Crystal	System	Method	Remark	Calculated mean energy of the third-lowest minority-spin impurity band in the gap (above the valence band edge) [eV]	Calculated bottom of the third-lowest minority-spin impurity band in the gap (above the valence band edge) [eV]	Calculated top of the third-lowest minority-spin impurity band in the gap (above the valence band edge) [eV]	Filling of the third-lowest minority-spin impurity band in the gap [%]	Share on Cd of the third-lowest minority-spin impurity band in the gap [%]	Share on Cd's neighbors of the third-lowest minority-spin impurity band in the gap [%]
4H-SiC (P63mc) with a substitutional Cd concentration of 1.3×10²¹/cm³ (2.78% of C lattice sites)	periodic supercell, dopant charge state q = 0, h site next to 4 Si, undoped r2SCAN cell parameters, site point group 3m, SOC not included	HSE06 on r²SCAN geometries	not checked against measurements; another form is close in energy, and other methods may prefer it	2.98	2.90	3.17	0.0	26	29